Calculated properties

At the rev-vdW-DF2 level, TiCl$_{4}$ adsorbate on a clean RuAl(110) substrate (molecularly adsorbed at 1.00 per nm²) (remark: the same calculation in r2SCAN+rVV10 missed its lab check; partly dissociated, with a bond stretched by over 18%; at best metastable, as a reacted form is lower in r2SCAN+rVV10) shows an energy of adsorption, negative when adsorption is favorable of -2.75 eV.
At the ωB97M-V//r2SCAN+rVV10 level, EtCOOH adsorbed on α-cristobalite SiO2(101) with 2.4 OSiMe3 and 2.4 OH per nm² (coverage 0.61 per nm², intact) (remark: not checked against measurements; distant slab atoms move, so it may depend on the cell's size; one of several forms of this termination; at best metastable, as a reacted form is lower in r2SCAN+rVV10) shows an energy of adsorption, negative when adsorption is favorable of -0.88 eV.
At the ωB97M-V//r2SCAN+rVV10 level, SiH$_{3}$(NiPr$_{2}$) on Si(100)-(2×1) where every dimer carries one NH$_{2}$ on one atom and one H on the other, the NH$_{2}$ always on the same side of the row (molecularly adsorbed at 0.85 per nm²) (remark: not checked against measurements) shows an energy of adsorption, negative when adsorption is favorable of -0.61 eV.
At the RPBE//rev-vdW-DF2 level, Ru(dmbd)(CO)3 adsorbed on Ru(0001) precovered with 7.5 O per nm² (1.59 nm² cell, dmbd: 2,3-dimethylbutadiene) (remark: the same calculation in rev-vdW-DF2 missed its lab check on clean surfaces; an adsorbed state may be short-lived) shows an E$_{ad}$ (negative = bound) of 0.70 eV.
According to vdW-DF2, BuNH2 adsorbed on Mo(110), with half a layer of O in threefold hollows (2×1) (molecularly adsorbed at 0.89 per nm²) (remark: not checked against measurements) has an energy of adsorption, negative when adsorption is favorable of -1.20 eV.
At the rev-vdW-DF2 level, Ni(iPr-amd)2 adsorbed on Al/Ni-terminated NiAl(110) precovered with 12.2 Al per nm² (1.64 nm² cell, iPr-amd: N,N'-diisopropylacetamidinate) (remark: this method missed its lab check on clean surfaces) shows an E$_{ad}$ (negative = bound) of -1.86 eV.
At the rev-vdW-DF2 level, CoF$_{2}$/Co(0001) (remark: this method missed its lab check) shows an E$_{ad}$ (negative = bound) of -2.77 eV and a formation energy, ΔE$_{form}$, using solid Co, HF gas and H$_{2}$ gas as references of -0.30 eV.
At the r2SCAN+rVV10 level, XeF$_{2}$ on clean α-Al$_{2}$O$_{3}$(0001) (molecularly adsorbed at 0.73 per nm²) (remark: not checked against measurements; at best metastable, as a reacted form is lower in r2SCAN+rVV10) shows an energy of adsorption, negative when adsorption is favorable of -1.52 eV.
At the r2SCAN+rVV10//rev-vdW-DF2 level, cyclo[C(CH2)CHCHCHCH] adsorbed on Al/Sc-terminated Al3Sc(111) (remark: the same calculation in rev-vdW-DF2 missed its lab check) shows an E$_{ad}$ (negative = bound) of -2.62 eV and an energy of formation from CH$_{4}$(g) and H$_{2}$(g) of 6.22 eV.
According to r2SCAN+rVV10//rev-vdW-DF2, AlHF$_{2}$ adsorbed on the (110) facet of Al$_{3}$Ta with Al as the terminating layer (remark: the same calculation in rev-vdW-DF2 missed its lab check) has an E$_{ad}$ (negative = bound) of -2.39 eV and a formation energy, ΔE$_{form}$, using solid Al, HF gas and H$_{2}$ gas as references of -4.56 eV.
According to ωB97M-V//r2SCAN+rVV10, adsorbed WCl$_{5}$ on β-Si$_{3}$N$_{4}$(0001) with surface densities of 6.0 nm⁻² NH$_{2}$ and 6.0 nm⁻² NH (molecularly adsorbed at 0.67 per nm²) (remark: not checked against measurements) has an energy of adsorption, negative when adsorption is favorable of -1.64 eV.
At the r2SCAN+rVV10 level, N2 adsorbed on hydroxylated monoclinic ZrO2(-111), with 4.5 bridging OH per nm² (coverage 0.75 per nm², intact) (remark: not checked against measurements) shows an energy of adsorption, negative when adsorption is favorable of -0.34 eV.
According to ωB97M-V//r2SCAN+rVV10, CF$_{2}$ on hydroxylated hexagonal La$_{2}$O$_{3}$(0001) at 10.0 OH nm⁻² (molecularly adsorbed at 0.83 per nm²) (remark: not checked against measurements; one of several forms of this termination; the surface is metastable, as it has a lower form; at best metastable, as a reacted form is lower in r2SCAN+rVV10; a bond of the surface opens) has an energy of adsorption, negative when adsorption is favorable of -1.61 eV.
At the rev-vdW-DF2 level, AlCl3 adsorbed on TiN(111) terminated by a complete F layer on the sites of the next N layer (coverage 1.08 per nm², intact) (remark: not checked against measurements; an idealized termination; counts from the monomer, though the vapour can be largely dimers; at best metastable, as a reacted form is lower in r2SCAN+rVV10) shows an energy of adsorption, negative when adsorption is favorable of -0.57 eV.
At the ωB97M-V//r2SCAN+rVV10 level, TaCl5 adsorbed on a free monolayer of h-BN (coverage 0.74 per nm², intact) (remark: not checked against measurements) shows an energy of adsorption, negative when adsorption is favorable of -0.57 eV.
At the r2SCAN+rVV10//rev-vdW-DF2 level, SiBr4 adsorbed on Si-terminated Mo5Si3(110) (remark: the same calculation in rev-vdW-DF2 missed its lab check) shows an E$_{ad}$ (negative = bound) of -0.53 eV and a formation energy relative to HBr(g), SiH$_{4}$(g) and H$_{2}$(g) of -3.67 eV.
According to RPBE//rev-vdW-DF2, a single I atom adsorbed on Si-terminated C54 TiSi$_{2}$(111) at a precoverage of 8.8 Si nm⁻² (supercell area of 1.36 nm²) (remark: the same calculation in rev-vdW-DF2 missed its lab check on clean surfaces) has an E$_{ad}$ (negative = bound) of -1.84 eV and a change in adsorption energy relative to the clean surface (positive = weaker binding) of 0.13 eV.
According to RPA+rSE@PBEsol//r2SCAN+rVV10, HF adsorbed on 4H-SiC(0001), with one OH on each top Si atom (coverage 1.02 per nm², intact) (remark: not checked against measurements; an idealized termination) has an energy of adsorption, negative when adsorption is favorable of -0.46 eV.
According to RPBE-D3//r2SCAN+rVV10, adsorbed SiCl$_{4}$ on a fluorinated wz-ZnO (10-10) surface carrying 11.9 F atoms per nm² (molecularly adsorbed at 0.75 per nm²) (remark: not checked against measurements; the surface is metastable, as it has a lower form; at best metastable, as a reacted form is lower in r2SCAN+rVV10) has an energy of adsorption, negative when adsorption is favorable of -0.36 eV.
At the HSE06-D3//r2SCAN+rVV10 level, SiH2(NHtBu)2 adsorbed on bare AlN(10-10) (molecularly adsorbed at 0.59 per nm²) (remark: not checked against measurements; partly dissociated, with a bond stretched by over 18%) shows an energy of adsorption, negative when adsorption is favorable of -4.99 eV.
According to RPBE-D3//r2SCAN+rVV10, BF3 adsorbed on bare monoclinic HfO2(-111) (coverage 0.76 per nm², intact) (remark: not checked against measurements) has an energy of adsorption, negative when adsorption is favorable of -1.76 eV.
At the optB88-vdW//rev-vdW-DF2 level, HMe-amd adsorbed on Al/Ir-terminated IrAl(110) (HMe-amd: N,N'-dimethylacetamidine) (remark: the same calculation in rev-vdW-DF2 missed its lab check) shows an E$_{ad}$ (negative = bound) of -1.68 eV and a formation energy relative to CH$_{4}$(g), NH$_{3}$(g) and H$_{2}$(g) of 2.81 eV.
At the HSE06-D3//r2SCAN+rVV10 level, phenol adsorbed on bare anatase TiO2(101) (molecularly adsorbed at 0.86 per nm²) shows an energy of adsorption, negative when adsorption is favorable of -1.23 eV.
At the RPBE level, H$_{2}$O adsorbate on a clean ZrN(100) substrate (molecularly adsorbed at 0.73 per nm²) (remark: the same calculation in r2SCAN+rVV10 missed its lab check; the program warned about an electronic state) shows an energy of adsorption, negative when adsorption is favorable of -0.33 eV.